| Crystal | Theory | Remark | Result |
|---|---|---|---|
| melt-quenched amorphous Se56Sb30Ge7S7 | r2SCAN with HSE06's shift | a learned potential made the glass; this method failed a lab check: Tauc gap, between like materials | calculated Tauc bandgap Eg 1.550 eV |
| melt-quenched amorphous Ta2O5-Ga2O3-ZrO2 (molar ratio 44.6:20.7:34.7) | r2SCAN with HSE06's shift | a learned potential made the glass | calculated Tauc bandgap Eg 4.864 eV; index of refraction at 633 nm 2.063 |
| melt-quenched amorphous HfO2-Ta2O5-SrO (molar ratio 64.2:23.5:12.3) | r2SCAN with HSE06's shift | a learned potential made the glass | calculated Tauc bandgap Eg 4.942 eV; index of refraction at 633 nm 2.058 |
| melt-quenched amorphous Se72Ge28 | r2SCAN with HSE06's shift | a learned potential made the glass; this method failed a lab check: Tauc gap, between like materials | calculated Tauc bandgap Eg 1.763 eV |
| melt-quenched amorphous HfO2-Lu2O3 (molar ratio 68.4:31.6) | r2SCAN with HSE06's shift | a learned potential made the glass | calculated Tauc bandgap Eg 5.464 eV; index of refraction at 633 nm 2.033 |
| melt-quenched amorphous ZrO2-TiO2-La2O3-SrO (molar ratio 46.3:28.2:13:12.4) | r2SCAN with HSE06's shift | a learned potential made the glass | calculated Tauc bandgap Eg 4.631 eV; index of refraction at 633 nm 2.103 |
| amorphous Ge32Te68 | r2SCAN with HSE06's shift | a learned potential made the glass; this method failed a lab check: Tauc gap, between like materials | calculated Tauc bandgap Eg 0.479 eV |
| melt-quenched amorphous Si43Te32S25 | r2SCAN with HSE06's shift | a learned potential made the glass; this method failed a lab check: Tauc gap, between like materials | calculated Tauc bandgap Eg 1.678 eV |